First-principles data

NaZnAlN2 in P3m1 by r2SCANh → volume 12 Å³/atom
HfZr in Pmmm by r²SCAN → volume 23 Å³/atom